Calculations on Rh3Sn [Fmmm] with AM05 yield an average DOS within approximately ±0.4 eV of the Fermi level of 1.106 states/eV per atom.

With r2SCAN-L, we obtain for Mg2CoCu3 [R-3m] an average DOS within approximately ±0.4 eV of the Fermi level of 0.886 states/eV per atom.

Calculations on NbW3S8 [C2/m] with LDA yield an average DOS within approximately ±0.4 eV of the Fermi level of 0.390 states/eV per atom.

With AM05, we obtain for La2Y2GePTe2 [P2/m] an average DOS within approximately ±0.4 eV of the Fermi level of 0.311 states/eV per atom.